DFT results

MgPd14Sn in P4/mmm was studied in DFT (r2SCAN), where its ρ × λ (worst axis) equals 11.9 ×10⁻¹⁶ Ω m².
CaZn6Ga6 in Immm was studied in DFT (r2SCAN), where its ρ × λ (worst axis) equals 14.4 ×10⁻¹⁶ Ω m².
BaPd2Zn in Pmmn was studied in DFT (r2SCAN), where its ρ × λ (worst axis) equals 59.0 ×10⁻¹⁶ Ω m².
BaGa2Ge2 in Cmcm was studied in DFT (r2SCAN), where its ρ × λ (worst axis) equals 101 ×10⁻¹⁶ Ω m².